Compound & System & Theory & Remark & Result \\
\hline
NiCl adsorbed on the I-precovered (5.2 nm⁻²), Ni/Si-terminated NiSi(111) surface & cell cross-section 1.16 nm^2 & optB88-vdW//rev-vdW-DF2 & the same calculation in rev-vdW-DF2 missed its lab check on clean surfaces; the layer rearranges into a higher form than its reference, and a lower one may exist & formation energy w.r.t. Ni(s) + HCl(g) + H$_2$(g) -1.28 eV; E$_{ads}$ − E$_{ads}$(clean surface), positive if weaker 0.63 eV \\
V_Si near the interface of HfO$_2$ over SiO$_2$ on Si(001) & 3.0 Å into the Si from interface 1, upper (001) face of Si against SiO$_2$, site bonded to 4 Si, E$_F$ at the Si VBM, vs. Si & HSE & one site in one model; a nearby site is lower; a lower state of another sort isn't counted; not checked against measurements & formation energy, charge state 0 4.21 eV; formation energy, charge state -1 4.83 eV \\
SiCl2SiCl3 adsorbed on Si/Ti-terminated C54-TiSi2(131) (axes a < b < c) & - & optB88-vdW//rev-vdW-DF2 & the same calculation in rev-vdW-DF2 missed its lab check; some starts fell apart, so it may be short-lived & formation energy (gas-phase references: HCl, SiH$_4$, H$_2$) -6.70 eV \\
Pt(CH3C(O)CHC(CH2)O)(acac) adsorbed on Pt(111) & acac: acetylacetonate & optB88-vdW//rev-vdW-DF2 & the same calculation in rev-vdW-DF2 missed its lab check & ΔE$_f$ [Pt(s), CH$_4$(g), H$_2$O(g), H$_2$(g) reference] 9.49 eV \\
CHC(CF$_3$)O/Rh(100) & - & RPBE//rev-vdW-DF2 & the same calculation in rev-vdW-DF2 missed its lab check & E$_f$ (vs. CH$_4$(g), H$_2$O(g), HF(g), H$_2$(g)) 6.10 eV \\
an O vacancy near the interface of Al2O3 on As-terminated In0.5Ga0.5As(001) & 2.1 Å into the amorphous Al2O3 from interface 2, the lower As-terminated (001) face of In0.5Ga0.5As against Al2O3, at a site bonded to 3 Al, Fermi level at the VBM of In0.5Ga0.5As, against O2 molecules & HISS & one site in one model; not checked against measurements & formation energy, charge state 0 6.21 eV \\
SiH$_3$SiH$_2$ adsorbed on the O-precovered (7.3 nm⁻²), Si-terminated (112) surface of tetragonal MoSi$_2$ & cell cross-section 1.24 nm^2 & optB88-vdW//rev-vdW-DF2 & the same calculation in rev-vdW-DF2 missed its lab check on clean surfaces; the surface itself rearranges; the layer rearranges into a lower form than its reference; may include a further rebuilding of the surface & ΔE$_f$ [SiH$_4$(g)/H$_2$(g) reference] -0.92 eV; E$_{ads}$ − E$_{ads}$(clean surface), positive if weaker 0.01 eV \\
NiHCl adsorbed on Al-terminated NiAl(100) & - & RPBE//rev-vdW-DF2 & the same calculation in rev-vdW-DF2 missed its lab check & formation energy from bulk Ni and gaseous HCl -2.58 eV \\
Ni(tmeda)(CH3)Cl adsorbed on Al-terminated Ni2Al3(10-11) & tmeda: tetramethylethylenediamine & optB88-vdW//rev-vdW-DF2 & the same calculation in rev-vdW-DF2 missed its lab check; a bond is so stretched that an adsorbate may be little more than its pieces & formation energy relative to Ni(s), CH$_4$(g), NH$_3$(g), HCl(g) and H$_2$(g) 1.99 eV \\
SiO$_2$/4H-SiC(11$\bar{2}$0) interface with one nearby Si atom replaced by C & 4.8 Å into the amorphous SiO2 from interface 2, at a site bonded to 4 O, Fermi level at the VBM of 4H-SiC, against graphite and Si & HSE & one site in one model; not checked against measurements & formation energy, charge state 0 6.12 eV \\
AlH(CH3) adsorbed on Al-terminated RuAl(100) precovered with 2.5 (EtCp) per nm² & 1.61 nm² cell & optB88-vdW//rev-vdW-DF2 & the same calculation in rev-vdW-DF2 missed its lab check on clean surfaces; the layer rearranges into a higher form than its reference, and a lower one may exist; the search may have missed a lower arrangement of the layer & formation energy from bulk Al and gaseous CH$_4$ 0.23 eV \\
HCO* on Mo(110) at an EtCp precoverage of 2.3 nm⁻² & cell cross-section 1.75 nm^2 & rev-vdW-DF2 & this method missed its lab check on clean surfaces & formation energy (gas-phase references: CH$_4$, H$_2$O, H$_2$) 0.37 eV \\
Si vacancy near the interface of an Al$_2$O$_3$ layer on 4H-SiC(0001) & 0.8 Å into the 4H-SiC from interface 1, the Si face, (0001), of 4H-SiC against Al2O3, at a site bonded to 3 C + 1 O, Fermi level at the VBM of 4H-SiC, against Si & HISS & one site in one model; includes a wider rearrangement of the stack; not checked against measurements & formation energy, charge state -2 12.41 eV \\
cyclo[CCCH$_2$CH$_2$CCHCH$_2$CH$_2$](ads) on Ir(100) & - & RPBE//rev-vdW-DF2 & the same calculation in rev-vdW-DF2 missed its lab check & ΔE$_f$ [CH$_4$(g)/H$_2$(g) reference] 8.83 eV \\
N on Si's site near the interface of pseudomorphic Si0.75Ge0.25 on Si(001) & 0.3 Å into the Si from interface 1, at a site bonded to 4 Si, Fermi level at the VBM of Si0.75Ge0.25, against N2 molecules and Si & r²SCAN & one site in one model; not checked against measurements & formation energy, charge state +1 1.53 eV; formation energy, charge state 0 1.39 eV; formation energy, charge state -1 1.79 eV \\
extra H₂O molecule, whole or dissociated into two OH groups, in amorphous Ga-Zn oxide (Ga:Zn = 1:2) & at a site beside a void where it rests at charge 0 as two hydroxyls, with O bonded to Ga at 1.86 Å, Ga at 1.88 Å, and O bonded to Zn at 2.01 Å, Zn at 2.06 Å, Zn at 2.07 Å, Fermi level at the conduction band minimum, against water vapour & HSE06 (relaxed in HSE06) & a learned potential made the glass; not checked against measurements, and a related check on crystals missed; without dispersion; one site in one model; includes a lasting rearrangement of the glass & formation energy of the defect in the 0 charge state -1.09 eV \\
an interstitial O2 molecule in amorphous In-Zn oxide (In:Zn = 2:1) & at a site beside a void where it rests at charge 0 as a triplet O2 molecule, with O bonded to Zn at 2.45 Å, and O bonded to In at 2.59 Å, Fermi level at the conduction band minimum, against O2 gas & HSE & a learned potential made the glass; not checked against measurements, and a related check on crystals missed; without dispersion; one site in one model; includes a lasting rearrangement of the glass & formation energy of the defect in the -1 charge state 1.15 eV \\
atomic H adsorbed on Ru/Si-terminated CsCl-type RuSi(110) precovered with 10.3 H per nm² & cell cross-section 0.97 nm^2 & r2SCAN+rVV10//rev-vdW-DF2 & the same calculation in rev-vdW-DF2 missed its lab check on clean surfaces; an adsorbed state may be short-lived & ΔE$_f$ (vs. H$_2$(g)) -0.18 eV; E$_{ads}$ − E$_{ads}$(clean surface), positive if weaker 0.10 eV \\
Cl_i point defect near the interface of a-HfO$_2$ on a-InGaZn$_4$O$_7$ & 3.2 Å into the amorphous InGaZn4O7 from interface 2, bonded to 3 Hf + 1 In + 1 Zn at charge +3, bonded to 2 Zn at charge -1, Fermi level at the VBM of amorphous InGaZn4O7, against Cl2 molecules & r²SCAN & one site in one model; not checked against measurements & formation energy, charge state 0 1.28 eV; formation energy, charge state -1 1.96 eV \\
Cu(CF3C(O)CC(CF3)O)(vtms) adsorbed on Al/Cu-terminated θ-CuAl2(101) & vtms: vinyltrimethylsilane, SiC5H12 & RPBE//rev-vdW-DF2 & the same calculation in rev-vdW-DF2 missed its lab check; a bond is so stretched that an adsorbate may be little more than its pieces & ΔE$_f$ relative to Cu(s), CH$_4$(g), SiH$_4$(g), H$_2$O(g), HF(g) and H$_2$(g) 15.56 eV \\
near-interface oxygen interstitial in a-Al$_2$O$_3$/bixbyite-In$_2$O$_3$(001) & 2.7 Å into the amorphous Al2O3 from interface 2, bonded to 1 Al + 1 In + 1 O at charge +2, bonded to 3 Al at charge -2, Fermi level at the VBM of bixbyite In2O3, against O2 molecules & HISS & one site in one model; not checked against measurements & formation energy, charge state 0 0.70 eV \\
OOH adsorbed on O-precovered Ru(0001) with 11.8 O atoms per nm² & cell cross-section 1.02 nm^2 & r2SCAN+rVV10//rev-vdW-DF2 & the same calculation in rev-vdW-DF2 missed its lab check on clean surfaces; an adsorbed state may be short-lived & ΔE$_f$ [H$_2$O(g)/H$_2$(g) reference] 3.43 eV \\
CH on Co/Si-terminated CoSi(100) in the presence of preadsorbed silicon (15.4 × 10¹⁴ atoms/cm²) & cell cross-section 1.17 nm^2 & optB88-vdW//rev-vdW-DF2 & the same calculation in rev-vdW-DF2 missed its lab check on clean surfaces & ΔE$_f$ [CH$_4$(g)/H$_2$(g) reference] 0.35 eV; E$_{ads}$ − E$_{ads}$(clean surface), positive if weaker -0.92 eV \\
interstitial F in a non-crystalline In-Ga-Zn mixed oxide (In:Ga:Zn = 2:3:1 by moles of metal) & site where it relaxes to a fluoride ion in charge state -1, F coordinated to two Ga atoms at 1.99 and 1.99 Å, E$_F$ at the CBM, relative to ½F$_2$ & HSE & a learned potential made the glass; not checked against measurements; one site in one model; may include the glass's own relaxation & formation energy of the defect in the -1 charge state -3.14 eV \\